We ran r²SCAN+rVV10 on Cs3OI (No. 194) and found that its magnetic moment is 0.00 μB/atom. We ran the RPA on the bulk modulus (on r²SCAN's orbitals) on epsilon-Ag3Sn (Pmmn) and found that its bulk modulus by the RPA is 97.8 GPa.